Si–O bond cleavage in Si(OH)F2-OSiH3 (a cluster model of SiO2) by H2PO4⁻ in aqueous solution, 3 further explicit waters, etchant at 1 mol/L, associative path / ωB97M-V/SMD//B3LYP-D4 (remark: this method missed its lab check) / largest free energy barrier at 25 °C measured from the reactants or any preceding minimum 37.8 kJ mol⁻¹ / lg(k/s⁻¹) per bond from Eyring theory at 25 °C and c(etchant) = 1 mol/L 6.2 / base-10 logarithm of the second-order rate constant per bond in L/(mol·s) from the Eyring equation at 25 °C and infinite dilution 6.5
the aqueous cleavage of the Si-O bond of SiF3-OAs(OH)2 (a cluster model of arsenic-doped oxide) by F⁻, 3 further explicit waters, etchant at 1 mol/L, associative path / LC-ωPBE-D3(BJ)/SMD//B3LYP-D4 (remark: this method missed its lab check) / largest free energy barrier at 25 °C measured from the reactants or any preceding minimum 33.7 kJ mol⁻¹ / lg(k/s⁻¹) per bond from Eyring theory at 25 °C and c(etchant) = 1 mol/L 6.9
aqueous cleavage of the Hf-O bond of Hf(OH)3-OAl(OH)2(H2O) (a cluster model of doped or mixed HfO2) by HF, 3 further explicit waters, etchant at 1 mol/L, a path on which the metal first binds the new group / ωB97M-V/C-PCM//B3LYP-D4 (remark: this method missed its lab check; the metal has fewer neighbors than in many solids, so may react far more easily than its film; the metal may hold too few waters; ωB97M-V's barriers on metals are below measured ones; forms with a further bridge, which can be much lower, were left out) / largest free energy barrier at 25 °C measured from the reactants or any preceding minimum 60.9 kJ mol⁻¹ / lg(k/s⁻¹) per bond from Eyring theory at 25 °C and c(etchant) = 1 mol/L 2.1
the aqueous oxidation of the Si-Si bond of Si(SiH3)(NH2)(OH)-SiH3 (a cluster model of silicon with nitrogen) by HO2⁻, 3 further explicit waters, etchant at 1 mol/L, multistep oxidation / ωB97M-V/SMD//B3LYP-D4 (remark: this method missed its lab check) / largest free energy barrier at 25 °C measured from the reactants or any preceding minimum 24.3 kJ mol⁻¹ / lg(k/s⁻¹) per bond from Eyring theory at 25 °C and c(etchant) = 1 mol/L 8.5 / base-10 logarithm of the second-order rate constant per bond in L/(mol·s) from the Eyring equation at 25 °C and infinite dilution 9.1
boron–fluorine bond rupture by water in [BF3–F]⁻(aq), 3 further explicit waters, in pure water, direct path with no adduct / LC-ωPBE-D3(BJ)/SMD//B3LYP-D4 (remark: this method missed its lab check) / largest free energy barrier at 25 °C measured from the reactants or any preceding minimum 142.5 kJ mol⁻¹ / log10 of the Eyring rate constant per bond (s⁻¹) in pure water at 25 °C -12.2
Si–O bond cleavage in SiF3-OB(OH)2 (a borosilicate glass cluster model) by HF2⁻ in aqueous solution, 3 further explicit waters, etchant at 1 mol/L, a second alternative to the lowest path found, associative path / ωB97M-V/C-PCM//B3LYP-D4 (remark: this method missed its lab check; rough, as a constrained structure stands in for a saddle) / largest free energy barrier at 25 °C measured from the reactants or any preceding minimum 22.6 kJ mol⁻¹
the aqueous cleavage of the Si-O bond of Si(OSiH3)2F-OSiH3 (a cluster model of SiO2) by water (helped by F⁻), 3 further explicit waters, etchant at 1 mol/L, associative path / r2SCAN-D4/SMD//B3LYP-D4 (remark: this method missed its lab check) / largest free energy barrier at 25 °C measured from the reactants or any preceding minimum 44.2 kJ mol⁻¹ / lg(k/s⁻¹) per bond from Eyring theory at 25 °C and c(etchant) = 1 mol/L 5.1
the aqueous cleavage of the Si-Cl bond of SiCl3-Cl by water (helped by HF), 3 further explicit waters, etchant at 1 mol/L, associative path / r2SCAN-D4/SMD//B3LYP-D4 (remark: this method missed its lab check) / largest free energy barrier at 25 °C measured from the reactants or any preceding minimum 55.9 kJ mol⁻¹ / lg(k/s⁻¹) per bond from Eyring theory at 25 °C and c(etchant) = 1 mol/L 3.0
the aqueous cleavage of the Si-B bond of SiH2(OH)-BH3⁻ (a cluster model of boron-doped silicon) by HF, 3 further explicit waters, etchant at 1 mol/L, direct path with no adduct / ωB97M-V/SMD//B3LYP-D4 (remark: this method missed its lab check) / largest free energy barrier at 25 °C measured from the reactants or any preceding minimum 79.5 kJ mol⁻¹ / lg(k/s⁻¹) per bond from Eyring theory at 25 °C and c(etchant) = 1 mol/L -1.1 / base-10 logarithm of the second-order rate constant per bond in L/(mol·s) from the Eyring equation at 25 °C and infinite dilution -1.1
the aqueous cleavage of the Si-O bond of Si(CH=CH2)(OH)2-OSiH3 (a cluster model of a low-k film or a silane's monolayer) by HF with H3O⁺, 3 further explicit waters, etchant at 1 mol/L, its parts already together, an alternative to the lowest path found, associative path / PBE0-D3(BJ)/SMD//B3LYP-D4 (remark: this method missed its lab check) / largest free energy barrier at 25 °C measured from the reactants or any preceding minimum 69.0 kJ mol⁻¹
aqueous reaction of H3PO4 with Si(OH)3–NHSiF3 (a molecular model of silicon nitride) to cleave the Si–N linkage, 3 further explicit waters, etchant at 1 mol/L, an alternative to the lowest path found, associative path / ωB97M-V/SMD//B3LYP-D4 (remark: this method missed its lab check; ωB97M-V's Si-N barriers are far below those from measured etch rates) / largest free energy barrier at 25 °C measured from the reactants or any preceding minimum 71.0 kJ mol⁻¹
aqueous cleavage of the Sb-O bond of Sb(OH)2-OSb(OH)2 (a cluster model of the native oxide of a III-V compound of Sb) by HF, 3 further explicit waters, etchant at 1 mol/L, an alternative to the lowest path found, associative path / LC-ωPBE-D3(BJ)/SMD//B3LYP-D4 (remark: this method missed its lab check; rough, as a constrained structure stands in for a saddle) / largest free energy barrier at 25 °C measured from the reactants or any preceding minimum 49.6 kJ mol⁻¹